Sc2Pt3Zn (P-3m1)
functional: HSE06 hybrid DFT
lowest optical phonon at the zone centre (negative if imaginary): 48.62 cm⁻¹

Ga2BNP2 (Cm)
functional: r2SCAN meta-GGA
mean electron mass: 0.34 m_e